compound; space group; system; theory; remark; result
second intermediate in the aqueous cleavage of the Si-N bond of SiF-NH at a corner of the cage Si4(NH)6, whose other corners bear H (a cluster model of silicon nitride) by F⁻; -; "3 further explicit waters, etchant at 1 mol/L, associative path; at this point: adduct"; ωB97M-V/SMD//B3LYP-D4; -; "Wiberg bond order (WBO) of the silicon–nitrogen bond to the leaving group 0.74; IAO partial charge of the leaving nitrogen atom -1.20 e"
clean Cu(111); -; O atom (bonded to C and Al) of intact adsorbed Al(OMe)3, θ = 1.14 nm⁻²; PBEsol ΔSCF on r2SCAN+rVV10 geometries; not checked against measurements; core-level O 1s binding-energy shift (relative to O bonded to C and Al in gaseous Al(OMe)3, after adding the adsorbate-free surface's work function) -1.88 eV
the gas-phase ligand exchange CuI + BCl3 → CuCl + BCl2I; -; -; CCSD(T)//ωB97X-D3(BJ); not checked against measurements; enthalpy of reaction at 298 K 65.9 kJ/mol
α-quartz silica; P3_221; Ge_Si-Li_i pair, charge +1, atom: O with 1 Si at 1.64 Å, 1 Ge at 1.77 Å and 1 Li at 1.93 Å, 1.8 Å from the defect; r2SCAN ΔSCF; such values missed their lab check; "O 1s core-electron binding energy shift (ΔCEBE) relative to the pristine lattice 1.23 eV; initial-state component of the oxygen 1s XPS chemical shift, referenced to the defect-free host 1.63 eV; screening contribution to the O 1s binding-energy shift with respect to the pristine crystal -0.40 eV"
the reaction 5 Sc(MeCp)3(g) + 9/2 SiCl4(g) → Sc5Si3(s) + 15 cyclo[C(CH2)CHCHCHCH](g) + 3/2 SiCl2(g) + 15 HCl(g); -; -; ωB97M(2) with measured sublimation enthalpies and rev-vdW-DF2's formation energy of the solid; the same calculation in ωB97M-V missed its lab check; ΔH_rxn(298 K) 43.90 eV
gaseous ZrCl3(acac); -; name: (acetylacetonato)trichlorozirconium; G0W0@ωB97X-D3(BJ)//ωB97X-D3(BJ); not checked against measurements; "E_B of occupied level 1 (numbered from the HOMO, degenerate levels grouped) 10.0 eV; E_B of occupied level 2 (numbered from the HOMO, degenerate levels grouped) 10.8 eV; E_B of occupied level 3 (numbered from the HOMO, degenerate levels grouped) 10.9 eV; E_B of occupied level 4 (numbered from the HOMO, degenerate levels grouped) 10.9 eV; E_B of occupied level 5 (numbered from the HOMO, degenerate levels grouped) 11.4 eV; E_B of occupied level 6 (numbered from the HOMO, degenerate levels grouped) 11.6 eV"
gas-phase dissociative electron attachment e⁻ + WO2(OtBu)2 → WO2(OtBu) + OtBu⁻; -; -; PBE0-D3(BJ)//ωB97X-D3(BJ); not checked against measurements; thermochemical threshold E_th(0 K) 3.05 eV
4H-SiC; P63mc; Be on Si's site next to Ga on Si's site, in its lowest form at each charge; HSE06; "the spin is unsure; not checked against measurements"; "shift of the defect formation energy on -1.5% hydrostatic volume change, q = -1, Fermi level pinned at the valence band maximum 78 meV; shift of the defect formation energy on +1.5% hydrostatic volume change, q = -1, Fermi level pinned at the valence band maximum -85 meV; formation enthalpy change of the defect in charge state -1 with +2% equibiaxial strain in the (001) plane, Fermi energy at the valence-band edge -238 meV; formation energy at -1% strain under [100] uniaxial stress relative to the unstrained crystal, charge state -1, energetically most favourable orientation, Fermi level at the valence band maximum -165 meV; formation energy at +1% strain under [100] uniaxial stress relative to the unstrained crystal, charge state -1, energetically most favourable orientation, Fermi level at the valence band maximum -108 meV"
gaseous Ga(NEt2)2; -; name: bis(diethylamido)gallium; binary-encounter-Bethe (BEB) theory on G0W0 levels//ωB97X-D3(BJ); not checked against measurements; peak position of the electron-impact ionization cross section 72 eV
aluminum nitride (AlN); -; Ge_Al-Mg_Al pair, charge -1, spin 1/2, about C1 symmetry, nucleus: Ge with 4 N at 1.90 to 2.00 Å, part of the defect and with the most spin; HSE06; "this charge is never the stable one; the isotropic part lacks core polarization"; "a_iso(⁷³Ge) -516 MHz; ⁷³Ge dipolar hyperfine constant T (A∥ = a_iso + 2T) -9.36 MHz"
the reaction Al(N(CH3)2)3Cl* → Al(N(CH3)2)2Cl* + N(CH3)2* on Al/Cu-terminated θ-CuAl2(101); -; -; RPBE//rev-vdW-DF2; "the surface itself rearranges; the barrier may be too low, as DFT didn't follow the whole path"; transition-state energy relative to the adsorbed reactant 0.09 eV
bare Ir(111); -; gain peak (mostly the bend of CH bonded to two C and Ir) in the infrared difference spectrum (after less before, reacting groups only, field normal to the surface, 20 cm-1 line width) of the step Pt(MeCp)Me3 → Pt(MeCp)Me2* + Me*, 1.0 nm² cell; r2SCAN+rVV10; "not checked against measurements; other bonds also changed, which the equation doesn't show; the product may have lower forms"; IR intensity gain per cell, expressed as a single line of equal peak height 1.3 km/mol